First-principles data

Crystal, Symmetry, Functional, Atomic volume [Å³ per atom]
α-CoI₂, "P3̄m1, No. 164", vdW-DF3-opt2, 26.6